- Ge1 Na1 O5 W1 [C2/c, No. 15]: HSE06 calculated least direct gap 1.38 eV